Simulation summary

## bare W(110) vs. amorphous Si3N4 (4.3 nm⁻² NH2, 4.3 nm⁻² NH), initial uptake of HfCl4 after the inhibitor 1-hexene (100 Pa; a layer with a one-molecule gap in each cell wherever it stays), precursor partial pressure 10 Pa
transition-state theory on r²SCAN+rVV10 (no better than guessing on published processes) results
remark: this method missed its lab check on sticking probabilities; first steps on ideal surfaces, not a film's selectivity; one patch of a glass that a learned potential made; the limits are for a further step that takes 1 s or no time; the slab has a lower form; this approach missed its lab check on selectivity; uptake on Si3N4 may be too high; uptake on W(110) is rough
lower limit of log10 of the uptake rate on W(110) over that on Si3N4 (250 °C): -4.2
lower limit of log10 of the uptake rate on W(110) over that on Si3N4 (350 °C): -6.4
upper limit of log10 of the uptake rate on W(110) over that on Si3N4 (250 °C): -0.3
upper limit of log10 of the uptake rate on W(110) over that on Si3N4 (350 °C): -0.8

## an O vacancy holding one H in amorphous Ga-Zn oxide (Ga:Zn = 1:1), mean over 4 sites with 1 Ga + 2 Zn around the site
HSE06 results
remark: a learned potential made the glass; not checked against measurements; leaves out levels buried in the valence band; some of its traps are shallow in r2SCAN, and may ionise in a larger cell
filled Kohn-Sham defect level relative to the conduction band minimum (charge -1): -1.45 eV

## the reaction Ru(C6H6)(chd)* → Ru(C6H6)* + chd* on Ru(0001) precovered with 7.5 NH per nm², 1.59 nm² cell, chd: 1,3-cyclohexadiene
optB88-vdW//rev-vdW-DF2 results
remark: the same calculation in rev-vdW-DF2 missed its lab check on clean surfaces' barriers; DFT didn't follow the whole path
activation barrier from the adsorbed reactant: 2.12 eV
energy of the transition state relative to the gas-phase reactant: 1.08 eV

## Cu self-diffusion along the coincidence interface of Cu(111) with C-terminated 3C-SiC(-1-1-1), 13:9 lattice match, 13.9° rotation, strains of -1.4% and -1.4% in SiC
PBEsol results
remark: the same calculation in r2SCAN missed its lab check; an idealized interface; may depend on the cell's width
migration barrier of the Cu self-interstitial (along [-101]): 0.52 eV
migration barrier of the Cu self-interstitial (along [1-21]): 0.52 eV